iridium silicide (Ir$_{2}$Si) [Fm$\bar{3}$m], (311) surface plane by DFT-r2SCAN → γ$_{surf}$ 2.40 J m-2
InSnBi intermetallic [P6$_{3}$/mmc], (11$\bar{2}$1) surface plane by r²SCAN+rVV10 → γ$_{surf}$ 0.49 J m-2
SrBrF$_{5}$ [P2$_{1}$/m], (111) surface plane by DFT-r2SCAN → γ$_{surf}$ 0.19 J m-2
Zr3TiO8 [P21/c], (21-3) surface by r²SCAN+rVV10 → γ$_{surf}$ 1.46 J m-2
HfTa$_{3}$Ir$_{4}$Sn$_{4}$ intermetallic [P$\bar{4}$3m], (100) surface plane by DFT-r2SCAN → γ$_{surf}$ 2.15 J m-2
Sc6Ag5 [Immm], (110) surface by DFT-r2SCAN → γ$_{surf}$ 1.24 J m-2
Lu2Sc2Te3Se2S2 [P-1], (011) surface by DFT-r2SCAN → γ$_{surf}$ 0.24 J m-2
Cs2MgGeTe4 [Fddd], (012) surface by r²SCAN+rVV10 → γ$_{surf}$ 0.23 J m-2
CdRb$_{2}$GeTe$_{4}$ [I$\bar{4}$2m], (211) surface plane by r²SCAN+rVV10 → γ$_{surf}$ 0.36 J m-2
WTa$_{2}$Dy$_{2}$CaN$_{6}$ [Cmcm], (312) surface plane by DFT-r2SCAN → γ$_{surf}$ 2.07 J m-2
lead metatantalate [Pnma], (101) surface plane by DFT-PBEsol → γ$_{surf}$ 0.68 J m-2
PtSbAs [P213], (210) surface by DFT-r2SCAN (remark: may be polar) → γ$_{surf}$ 1.29 J m-2